Computed values

We ran RPBE//rev-vdW-DF2 on CH₃NH₂/Ru(101̄5) (remark: the same calculation in rev-vdW-DF2 missed its lab check on binding energies) and found that its harmonic Gibbs free energy of adsorption at 10 Pa and 200 °C is 0.35 eV, its harmonic Gibbs free energy of adsorption at 10 Pa and 300 °C is 0.59 eV and its harmonic Gibbs free energy of adsorption at 10 Pa and 400 °C is 0.82 eV.

We ran r2SCAN+rVV10//rev-vdW-DF2 on SiF₄/t-MoSi₂(112) (Si-terminated) (remark: the same calculation in rev-vdW-DF2 missed its lab check on binding energies) and found that its harmonic Gibbs free energy of adsorption at 10 Pa and 200 °C is 0.81 eV, its harmonic Gibbs free energy of adsorption at 10 Pa and 300 °C is 1.02 eV and its harmonic Gibbs free energy of adsorption at 10 Pa and 400 °C is 1.22 eV.

We ran RPBE//rev-vdW-DF2 on adsorbed C₂H₄ on Co/Si-terminated CoSi(100) (remark: the same calculation in rev-vdW-DF2 missed its lab check on binding energies) and found that its harmonic Gibbs free energy of adsorption at 10 Pa and 200 °C is 0.51 eV, its harmonic Gibbs free energy of adsorption at 10 Pa and 300 °C is 0.75 eV and its harmonic Gibbs free energy of adsorption at 10 Pa and 400 °C is 0.99 eV.

When SiH₃OC(CF₃)(CHC(CF₃)(O))/Rh(211) is calculated with rev-vdW-DF2 (remark: this method missed its lab check on binding energies; some starts fell apart, so it may be short-lived), the harmonic Gibbs free energy of adsorption at 10 Pa and 200 °C is -0.93 eV, the harmonic Gibbs free energy of adsorption at 10 Pa and 300 °C is -0.63 eV and the harmonic Gibbs free energy of adsorption at 10 Pa and 400 °C is -0.32 eV.

We ran rev-vdW-DF2 on SiHF3 adsorbed on Ir(111) (remark: this method missed its lab check on binding energies) and found that its harmonic Gibbs free energy of adsorption at 10 Pa and 200 °C is 0.88 eV, its harmonic Gibbs free energy of adsorption at 10 Pa and 300 °C is 1.09 eV and its harmonic Gibbs free energy of adsorption at 10 Pa and 400 °C is 1.30 eV.

When CH3F adsorbed on Co(0001) is calculated with rev-vdW-DF2 (remark: this method missed its lab check on binding energies), the harmonic Gibbs free energy of adsorption at 10 Pa and 200 °C is 0.78 eV, the harmonic Gibbs free energy of adsorption at 10 Pa and 300 °C is 0.97 eV and the harmonic Gibbs free energy of adsorption at 10 Pa and 400 °C is 1.16 eV.

When CH3CH(CH3)NCH2 adsorbed on Ni/Si-terminated NiSi(111) is calculated with RPBE//rev-vdW-DF2 (remark: the same calculation in rev-vdW-DF2 missed its lab check on binding energies), the harmonic Gibbs free energy of adsorption at 10 Pa and 200 °C is 0.18 eV, the harmonic Gibbs free energy of adsorption at 10 Pa and 300 °C is 0.47 eV and the harmonic Gibbs free energy of adsorption at 10 Pa and 400 °C is 0.76 eV.

When F_ad on W(110) is calculated with rev-vdW-DF2 (remark: this method missed its lab check on binding energies), the harmonic Gibbs free energy of adsorption at 10 Pa and 200 °C is -4.08 eV, the harmonic Gibbs free energy of adsorption at 10 Pa and 300 °C is -3.87 eV and the harmonic Gibbs free energy of adsorption at 10 Pa and 400 °C is -3.67 eV.

We ran rev-vdW-DF2 on cyclo[CH₂CH₂CH₂CH₂CH₂CH₂]* on Al-terminated RuAl(100) (remark: this method missed its lab check on binding energies) and found that its harmonic Gibbs free energy of adsorption at 10 Pa and 200 °C is 0.65 eV, its harmonic Gibbs free energy of adsorption at 10 Pa and 300 °C is 0.86 eV and its harmonic Gibbs free energy of adsorption at 10 Pa and 400 °C is 1.07 eV.

When Al(CH₃)₂Cl adspecies on the Al termination of Al₃Ta(110) is calculated with RPBE//rev-vdW-DF2 (remark: the same calculation in rev-vdW-DF2 missed its lab check on binding energies), the harmonic Gibbs free energy of adsorption at 10 Pa and 200 °C is 0.77 eV, the harmonic Gibbs free energy of adsorption at 10 Pa and 300 °C is 1.05 eV and the harmonic Gibbs free energy of adsorption at 10 Pa and 400 °C is 1.32 eV.

When H₂ adspecies on the Si termination of TaSi₂(101̄2) is calculated with rev-vdW-DF2 (remark: this method missed its lab check on binding energies), the harmonic Gibbs free energy of adsorption at 10 Pa and 200 °C is 0.61 eV, the harmonic Gibbs free energy of adsorption at 10 Pa and 300 °C is 0.74 eV and the harmonic Gibbs free energy of adsorption at 10 Pa and 400 °C is 0.86 eV.

We ran r2SCAN+rVV10//rev-vdW-DF2 on Hdmap adsorbed on Cu(111) (Hdmap: 1-dimethylamino-2-propanol) (remark: the same calculation in rev-vdW-DF2 missed its lab check on binding energies) and found that its harmonic Gibbs free energy of adsorption at 10 Pa and 200 °C is 0.25 eV, its harmonic Gibbs free energy of adsorption at 10 Pa and 300 °C is 0.51 eV and its harmonic Gibbs free energy of adsorption at 10 Pa and 400 °C is 0.77 eV.

We ran rev-vdW-DF2 on BH₂N(CH₃)₂/Mo(111) (remark: this method missed its lab check on binding energies) and found that its harmonic Gibbs free energy of adsorption at 10 Pa and 200 °C is -0.65 eV, its harmonic Gibbs free energy of adsorption at 10 Pa and 300 °C is -0.38 eV and its harmonic Gibbs free energy of adsorption at 10 Pa and 400 °C is -0.11 eV.

We ran optB88-vdW//rev-vdW-DF2 on AlH₂(N(CH₃)₂) adsorption on Al-terminated Al₃Ti(110) (remark: the same calculation in rev-vdW-DF2 missed its lab check on binding energies; some starts fell apart, so it may be short-lived) and found that its harmonic Gibbs free energy of adsorption at 10 Pa and 200 °C is -0.85 eV, its harmonic Gibbs free energy of adsorption at 10 Pa and 300 °C is -0.57 eV and its harmonic Gibbs free energy of adsorption at 10 Pa and 400 °C is -0.29 eV.

We ran rev-vdW-DF2 on SiBr₃I adspecies on the Si termination of NbSi₂(101̄2) (remark: this method missed its lab check on binding energies) and found that its harmonic Gibbs free energy of adsorption at 10 Pa and 200 °C is 0.63 eV, its harmonic Gibbs free energy of adsorption at 10 Pa and 300 °C is 0.90 eV and its harmonic Gibbs free energy of adsorption at 10 Pa and 400 °C is 1.15 eV.

When adsorbed RhI₃ on Al/Rh-terminated RhAl(110) is calculated with r2SCAN+rVV10//rev-vdW-DF2 (remark: the same calculation in rev-vdW-DF2 missed its lab check on binding energies; some starts fell apart, so it may be short-lived), the harmonic Gibbs free energy of adsorption at 10 Pa and 200 °C is -5.28 eV, the harmonic Gibbs free energy of adsorption at 10 Pa and 300 °C is -5.00 eV and the harmonic Gibbs free energy of adsorption at 10 Pa and 400 °C is -4.71 eV.